Computed values

We ran r2SCAN+rVV10 on Tb$_{3}$MgIn$_{2}$ (P-3m1) and found that its crystal density is 7.73 g/cm^3, its formation energy with respect to competing phases is 16 meV per atom and its density of states at the Fermi level is 0.59 per eV per atom.

We ran r2SCAN on langasite-type La$_{3}$Ga$_{5}$HfO$_{14}$ and found that its crystal density is 6.30 g/cm^3, its formation energy with respect to competing phases is 2 meV per atom and its E$_{coh}$ is 6.02 eV per atom.

We ran PBEsol on Chevrel Mo$_{3}$Se$_{4}$ and found that its shear elastic modulus is 20 GPa and its Young's modulus E is 52 GPa.

When Nb$_{3}$VC$_{4}$ (Cmmm) is calculated with r2SCAN, the net magnetic moment μ is 0.0 Bohr magnetons per atom.